1. Co(CO)3(NO)* → Co(CO)2(NO)* + CO* over CoAl(110) terminated by Al and Co, CH3CH(CH2)CH3 precoverage 2.2 nm⁻², lateral cell area: 0.91 nm²: optB88-vdW//rev-vdW-DF2 (remark: the same calculation in rev-vdW-DF2 missed its lab check on clean surfaces' barriers; an adsorbed state may be short-lived; it may split as it lands; the saddle is mainly another motion than the bond's breaking) forward barrier Ea,fwd, referenced to the adsorbed reactant 0.01 eV
2. a-InGaZnO (In:Ga:Zn = 2:1:1), O atom (neighbours Zn at 1.91 Å (which has 4 O), Zn at 1.98 Å (4 O), In at 2.20 Å (5 O), In at 2.39 Å (6 O); 2.67 Å from the defect) at an O vacancy (charge +2; the missing O was bonded to 3 In and 1 Zn; nearest metals In at 2.2 Å, In at 2.6 Å, Zn at 2.7 Å, In at 2.7 Å and In at 3.3 Å), broadening = 1 eV, energy calibrated to expt. ZnO peak: r2SCAN with half a core hole (remark: such values missed their lab check; a learned potential made the glass; includes a lasting rearrangement of the glass) rising-edge energy at 0.25 Mb in the O K-edge absorption spectrum 531.46 eV, O K-edge XAS centroid (528–548 eV) 538.49 eV, energy position of peak 1 of 4 in the O K-edge X-ray absorption near-edge structure 534.4 eV, E_peak (O K-edge XAS, 2nd of 4 peaks) 539.0 eV, O K-edge photoabsorption peak location (no. 3 of 4) 544.3 eV, O K-edge XAS peak position (4th of 4 peaks) 546.2 eV
3. H2O* → OH* + H* on Mo(110) already carrying 8.9 × 10¹⁴ Cl adatoms/cm², lateral cell area: 1.12 nm²: rev-vdW-DF2 (remark: this method missed its lab check on clean surfaces' barriers; the barrier may be too high, as the path starts above the reactants' lowest state; the layer rearranges into a higher form than its reference, and a lower one may exist; it binds differently on the clean surface) difference in gas-referenced transition-state energy between the covered and clean surfaces (covered − clean) 1.16 eV
4. the reaction SiCl2F2* → SiClF2* + Cl* on Si/Ti-terminated Ti5Si3(0001): rev-vdW-DF2 (remark: this method missed its lab check; the program warned about an electronic state; the barrier may be too low, as DFT didn't follow the whole path; it probably has a faster way to split) forward barrier Ea,fwd, referenced to the adsorbed reactant 0.29 eV, TS energy vs. gas-phase reactant -1.88 eV
5. the gas-phase dissociative ionization e⁻ + ScCp2H → ScCp2 + H⁺ + 2 e⁻: ωB97M-V//ωB97X-D3(BJ) (remark: not checked against measurements) thermochemical threshold at 0 K 16.31 eV
6. ordered ZnSe0.25S0.75 (#215), Be_{Zn} center, ordered alloy, chemical potentials referenced to the elemental phases: r2SCAN with HSE06 band edges (remark: not checked against measurements) formation energy with the Fermi level at midgap -0.20 eV, most stable charge state with the Fermi level at midgap 0.00 e
7. fluorinated silicate glass (SiOF) containing 7 at.% F (Si36F8O68 cell), reaction Si-O + H2S → Si-SH + H-O of one molecule with one Si-O bond, once reacted, at one 1.63-Å bond, selected as giving a low product energy, whose attacked Si carries 4 O and whose leaving O carries 2 Si set at 128° to the bond: r2SCAN+rVV10 (remark: the glass is a bond-switching model) Bader charge on the attacked Si atom 3.14 e, Bader charge on the leaving O atom -1.47 e, Bader charge of the molecule-derived S -0.64 e, Bader charge of the transferred hydrogen 0.67 e
8. β-ZrF4(100) carrying one extra ZrF4 formula unit, ligand transfer F* + AlCl(CH3)2 → Cl* + AlF(CH3)2, which hands Cl to the added Zr atom (originally bonded to 6 F), A = 1.54 nm² per surface cell: HSE06-D3(BJ)//r2SCAN+rVV10 (remark: r2SCAN+rVV10 missed its lab check on barriers; a higher saddle may lie on the way; a lower path may exist; the saddle may be that of another motion) activation barrier relative to the adsorbed state 0.43 eV, TS energy relative to separated reactants -1.21 eV, energy barrier of the back reaction from the adsorbed products 0.52 eV, overall energy barrier, desorption included (largest energy rise from any state to any later state) 1.89 eV